First-principles data

[PBEsol-1/2] MgCaBaTe3 [Pnma, No. 62]: excess of the least direct gap over the band gap in PBEsol-1/2 = 0.00 eV
[PBEsol-1/2] CuAu-ordered AlInAs2: excess of the least direct gap over the band gap in PBEsol-1/2 = 0.00 eV